EuHo2S4 (space group Pnma)
functional: r²SCAN
electron density of states mass: 0.75 m_e
effective density of conduction states at 300 K: 1.6e+19 per cm³
distance to the next conduction band of its spin: 0.25 eV
hole density of states mass: 41 m_e
effective density of valence states at 300 K: 6.5e+21 per cm³
distance to the next valence band of its spin: 0.00 eV

La4C2F5 (space group Immm)
functional: r²SCAN
energy of formation: -2.79 eV per atom

ruthenium iridium oxide (Ru3IrO8) (space group #71)
functional: HSE
electron mass in the lightest direction: 0.38 m_e
electron density of states mass: 1.3 m_e
effective density of conduction states at 300 K: 3.6e+19 per cm³
hole mass: 0.61 m_e
hole mass in the lightest direction: 0.34 m_e
hole mass in the heaviest direction: 1.1 m_e

GeSi2As3 (space group C2/m)
functional: r2SCAN+rVV10
field gradient Vzz (Ge): -4.97 ×10²¹ V/m²
field gradient's asymmetry (Ge): 0.14
quadrupole coupling size (Ge): 23.5 MHz
highest NQR line (Ge): 3.92 MHz

lanthanum tungsten nitride (La2WN4) (space group #70)
functional: r²SCAN
mean Bader charge (La): 1.98 e
mean Bader charge (W): 2.37 e
mean Bader charge (N): -1.58 e

Cs3W2Cl9 (space group P63/mmc)
functional: r2SCAN+U+rVV10 shifted to the HSE06 gap
refractive index at long wavelengths: 1.92
electronic permittivity: 3.69
refractive index at 589 nm: 1.99
birefringence at long wavelengths: 0.062
birefringence at 589 nm: 0.096
Abbe number: 17

SbClF10 (space group #57)
functional: r2SCAN+rVV10
electrons per atom (filled shells, F 2p): 5.4
band centre from the valence band top (filled shells, F 2p): -2.19 eV

La-Au-In compound La8AuIn2 (space group #12)
functional: r²SCAN
elastic constant (C44): 19.0 GPa
elastic constant (C55): 10.1 GPa
elastic constant (C66): 16.5 GPa
elastic constant (C15): -3.3 GPa
elastic constant (C25): 4.9 GPa
elastic constant (C35): -5.0 GPa

Co7Pt (space group Fm-3m)
functional: r²SCAN
energy of formation: -0.01 eV per atom

Pd4Cu7Au (space group P-3m1)
functional: r²SCAN
plasma frequency: 6.55 eV
rms Fermi velocity: 8.42 ×10⁵ m/s
resistivity times mean free path: 9.85 ×10⁻¹⁶ Ω m²
lowest plasma frequency: 6.53 eV
highest plasma frequency: 6.56 eV
resistivity times mean free path along best axis: 9.51 ×10⁻¹⁶ Ω m²

rubidium lithium uranium bromide (Rb3Li2UBr9) (space group #164)
functional: r2SCAN+U
other spins edge below the valence band top: 0.16 eV
other spins edge above the conduction band bottom: 1.03 eV

manganese neptunium titanium oxide (MnNpTiO6) (space group #163)
functional: r2SCAN+U
energy of formation: -2.91 eV per atom

hafnium titanium oxide (HfTi3O8) (space group #2)
functional: GW (G₀W₀@r2SCAN)
computed least direct gap: 4.23 eV
quasiparticle weight at valence top: 0.75
quasiparticle weight at conduction bottom: 0.73
computed band gap with spin-orbit coupling: 4.15 eV
computed least direct gap with spin-orbit coupling: 4.23 eV

HfIr2Si2 (space group I4/mmm)
functional: r²SCAN
colour CIELAB (L*): 75
colour CIELAB (a*): 1
colour CIELAB (b*): 7
colour CIELAB (C*): 7

strontium titanium vanadium oxide (SrTiVO5) (space group #15)
functional: r2SCAN+U
site moments (Ti): 0.06 μB
site moments (V): 0.70 μB

Sr-Pd-In compound Sr2Pd4In5 (space group #69)
functional: r²SCAN
width of hyperbolic range: 0.00 eV
mean interband ε2 from 800 to 2500 nm: 31